Simulation summary

PET-OMat-S (machine-learned potential) predicts that Ca2NiSi3 [P-62m] has a formation enthalpy of -0.47 eV per atom.